Computed values

At the DFT-r2SCAN level, Hf2 Hg2 Sc1 (space group I4/mmm, no. 139) shows an E_f of -0.29 eV per atom.